Simulation summary

formula, case, theory, remark, shortest bond length between an Cl atom of the adsorbate and an In atom of the surface [Å], shortest bond length between an Mo atom of the adsorbate and an O atom of the surface [Å], shortest bond length between an O atom of the adsorbate and an In atom of the surface [Å], shortest bond length between an Mo atom of the adsorbate and an F atom of the surface [Å], maximum change in Mo–Cl bond length upon adsorption [Å], maximum change in Mo–O bond length upon adsorption [Å]
MoO2Cl2 on fluorinated cubic bixbyite In2O3(111) with F_br at 3.4 nm⁻², "non-dissociative adsorption, θ = 0.56 nm⁻²", r2SCAN+rVV10, a bond of the surface opens, 2.65, 2.40, 2.26, 1.98, 0.247, 0.050